At the HSE06-D3(BJ)//r²SCAN+rVV10 level, the reaction O-SiH2Me* + NH3 → O-SiHMe(NH2)* + H2 (co-reactant's ligand exchange; following O-H* + SiH3Me → O-SiH2Me* + H2; the grafted Si is bonded to one O of the surface) on α-cristobalite SiO2(101) slab with 4.9 single Si–OH groups per square nanometer of surface (calculated in a cell of 1.63 square nanometers) shows a slab LUMO energy relative to vacuum after the reaction step (any gaseous product removed) of -1.00 eV.